First-principles data

compound & space group & theory & result \\
\hline
orthorhombic ScTe$_5$ & Cmcm & HSE06 & calculated band gap with spin-orbit coupling 0.00 eV \\
MnVF5·2H2O & Imma & r²SCAN+U & field gradient Vzz (H) 3.79 ×10²¹ V/m²; field gradient's asymmetry (H) 0.14; quadrupole coupling size (H) 0.262 MHz; highest NQR line (H) 0.205 MHz \\
triclinic C$_{10}$H$_{18}$Cl$_2$CoN$_6$ & P$\bar{1}$ & HSE06 & calculated least direct gap 3.92 eV \\
CaCuSi4O10 & P4/ncc & r²SCAN & hole mass (in the ab plane) 13 m_e \\
monoclinic PbFrSb & C2/m & r²SCAN+rVV10 & states at the Fermi level 0.12 per eV per atom \\
monoclinic MoCa$_3$O$_6$ & C2/m & r²SCAN & mean Bader charge (Ca) 1.60 e; mean Bader charge (Mo) 2.90 e; mean Bader charge (O) -1.28 e \\
NbSbF10 & P-1 & r²SCAN+rVV10 & elastic constant (C44) 7.2 GPa; elastic constant (C55) 12.8 GPa; elastic constant (C66) 11.0 GPa; elastic constant (C14) 0.1 GPa; elastic constant (C15) -2.1 GPa; elastic constant (C16) -0.6 GPa \\
Co2CuGe & I4/mmm & r²SCAN & colour CIELAB (L*) 77; colour CIELAB (a*) 1; colour CIELAB (b*) 4; colour CIELAB (C*) 4 \\
orthorhombic Fe$_2$OF$_3$ & Pmn2$_1$ & r²SCAN+U & hole mass (along a) 20 m_e; hole mass (along c) 46 m_e \\
monoclinic BiCaO$_2$Br & P2$_1$/m & r²SCAN shifted to the HSE06 gap + SOC & refractive index at long wavelengths 2.02; electronic permittivity 4.10; refractive index at 589 nm 2.09; birefringence at long wavelengths 0.121; birefringence at 589 nm 0.138; Abbe number 22 \\
tetragonal Ag$_2$Y$_2$Sr & P4/mbm & r²SCAN & states at the Fermi level 1.04 per eV per atom \\
trigonal YSrNaCl$_6$ & P$\bar{3}$1c & r²SCAN+rVV10 & mean Bader basin volume (Na) 9.8 Å³; mean Bader basin volume (Sr) 18.9 Å³; mean Bader basin volume (Y) 13.8 Å³; mean Bader basin volume (Cl) 35.2 Å³ \\